Within RPBE, Zn substituting for Al at the Σ5 (310)[001] symmetric tilt grain boundary in RhAl with the CsCl structure (one solute atom per 0.84 nm²) (remark: not checked against measurements) is found to have a minimum segregation energy over all sites, relative to a substitutional site in bulk RhAl (negative if bound) of -0.11 eV.